Computed values

Q: What does LDA give for HfCoGe (100) [Pnma, orthorhombic] (t_film = 16.0 Å)?
A: The vacuum work function is 4.91 eV.

Q: What does PBEsol give for CaPdGe₂ [Cmcm, orthorhombic]?
A: The near-Fermi-level density of states (DOS, window half-width ≈ 0.4 eV) is 0.334 states/eV per atom.

Q: What does HSE12s give for Cu₅AlP [P4/mmm, tetragonal]?
A: The near-Fermi-level density of states (DOS, window half-width ≈ 0.4 eV) is 0.233 states/eV per atom.

Q: What does HISS give for ordered AlP₀.₆As₀.₄ (010) [Cm, monoclinic] (t_film = 5.9 Å)?
A: The conduction band minimum below the vacuum level is 4.94 eV.

Q: What does PET-MAD-S 1.6 (machine-learned potential) give for a Pb-for-Zr substitution (PbZr) in Sc₂ZrN₃ [P3̄m1, trigonal] (substituted fraction x = 1/4)?
A: The energy of substitution is 6.88 eV.

Task: estimate the r²SCAN result for VNi₂Ru₂Si₃ [P4̄m2, tetragonal] (remark: doubtful: it includes the strain energy of another functional's geometry).
Answer: E_mix (ref. VRu₄Si₃ and VNi₄Si₃, both P4/mmm) 70.87 meV atom⁻¹

Q: What does PBEsol give for MnPtAl (112̄0) [P6₃/mmc, hexagonal] (t_film = 4.3 Å)?
A: The magnetization M is 1.26 μB/atom.

Q: What does r2SCAN+SOC give for Pt₁₂Pd₃Ga [P4/mmm, tetragonal]?
A: The near-Fermi-level density of states (DOS, window half-width ≈ 0.4 eV) is 1.137 states/eV per atom.

Task: estimate the PBEsol result for ZnHgV₂O₇ [C2, monoclinic].
Answer: median ħω of optical transitions 5.375 eV and E_mix (ref. Zn₂V₂O₇ and Hg₂V₂O₇, both C2/m) -1.518 meV atom⁻¹

Q: What does optPBE-vdW give for a neutral Ge-site vacancy (VGe) in YScGe₂O₇ [C2, monoclinic] (supercell size: 33 atoms) (remark: doubtful)?
A: The calculated largest gap near EF is 3.087 eV.

Task: estimate the PBEsol result for Ru substituting for Fe (next to 8 Fe) in D03 Fe3Ga [Fm-3m] (1 in 24).
Answer: energy of substitution 0.87 eV

Task: estimate the rVV10 result for Al substituting for C in CuC2N3 [Cmcm] (1 in 12).
Answer: energy of substitution 0.13 eV

Q: What does MEAM (force field) give for MnFe₄ (001) [Fmmm, orthorhombic] (t_film = 9.9 Å)?
A: The surface energy is 2.34 J m-2.

Q: What does HSE12 give for NdOs₄P₁₂ [Im3̄, cubic]?
A: The near-Fermi-level density of states (DOS, window half-width ≈ 0.4 eV) is 0.233 states/eV per atom, the spin polarization ratio near the Fermi energy is -3.98 % and the largest single-site spin moment (m_max) is 3.048 Bohr magnetons.

Task: estimate the HSE06 result for the (001) surface of GdVO4 [I41/a] (8.5 Å film).
Answer: calculated energy gap 4.31 eV

Task: estimate the PBEsol result for ZrMnGe [I4/mmm, tetragonal].
Answer: near-Fermi-level density of states (DOS, window half-width ≈ 0.2 eV) 0.724 states/eV per atom, spin polarization ratio near the Fermi energy 27.51 %, Hill shear modulus 86.76 GPa, Hill-averaged Young's modulus 219.5 GPa, second-order elastic constant C11 235.4 GPa and second-order elastic constant C12 130.6 GPa

Task: estimate the r2SCAN+rVV10 result for a Cr-for-Mo substitution (CrMo) (15-fold site) in Mo₃NiB₃ [Cmcm, orthorhombic] (substituted fraction x = 1/18).
Answer: near-Fermi-level density of states (DOS, window half-width ≈ 0.4 eV) 0.383 states/eV per atom

Task: estimate the r²SCAN result for BiAsSe [Pnma, orthorhombic].
Answer: cell length a 8.213 Å, unit-cell parameter b 3.892 Å, c-axis lattice parameter 10.33 Å, volumetric mass density 7.298 g/cm^3, mean nearest-neighbor separation 2.682 Å and shortest interatomic distance d_min 2.525 Å

Task: estimate the TPSS result for the (010) surface of Pb3SSe2 [P21/m] (6.4 Å film) (remark: doubtful: it includes the strain energy of another functional's geometry).
Answer: surface energy 0.44 J m-2

Task: estimate the PBEsol result for a neutral Si vacancy (next to 3 C and 1 Ge) in Si3C2Ge [C222] (24-atom cell) (remark: doubtful: a label or description may not fit the structure that was computed).
Answer: near-Fermi-level density of states (DOS, window half-width ≈ 0.4 eV) 0.086 states/eV per atom

Q: What does r²SCAN give for the (11-20) surface of CoNi2Cu [R-3m] (3.7 Å film)?
A: The vacuum work function is 4.23 eV.

Task: estimate the HSE12+SOC result for Li₄SrBi₂ (112̄0) [R3̄m, rhombohedral] (t_film = 9.5 Å).
Answer: conduction band minimum below the vacuum level 2.76 eV

Task: estimate the r2SCAN+rVV10 result for Cu substituting for Pt in Pt2Ni3 [I4/mmm] (1 in 10).
Answer: near-Fermi-level density of states (DOS, window half-width ≈ 0.4 eV) 1.076 states/eV per atom, spin polarization ratio near the Fermi energy -60.72 %, total spin magnetic moment of the cell 14.05 Bohr magnetons and largest single-site spin moment (m_max) 0.854 Bohr magnetons

Q: What does HISS give for Ta₂Si (ditantalum silicide) [I4/mcm, tetragonal]?
A: The near-Fermi-level density of states (DOS, window half-width ≈ 0.4 eV) is 0.400 states/eV per atom.